{"formula": "TlPb₆BiNiSi₆O₂₁", "sg": "R3c, no. 161", "case": "temperature: 200", "xc": "DFT (r2SCAN)", "share of the heat-carrying phonons' scattering that is by four-phonon collisions at 200 K by the Boltzmann equation in r2SCAN [%]": 13.4, "free path beyond which half of the heat is carried at 200 K by the Boltzmann equation in r2SCAN [nm]": 19.5}